Simulation summary

Compound	Case	Functional	Remark	log10 of the rate coefficient for desorption of the gaseous product in s⁻¹ at 250 °C	log10 of the reaction probability at 250 °C
amorphous SiO2 with 4.1 OH per nm²	reaction Mo(CO)6 → Mo(CO)5* + CO at a full inhibitor layer of benzotriazole (bound by benzotriazole + OH* → C6H4N3* + H2O; 2.1 per nm²), 1.45 nm² cell, gas at 10 Pa	transition-state theory on r2SCAN+rVV10	not checked against measurements; one patch of a glass that a learned potential made; the slab has a lower form; with estimated vibrations	12.2	-11.5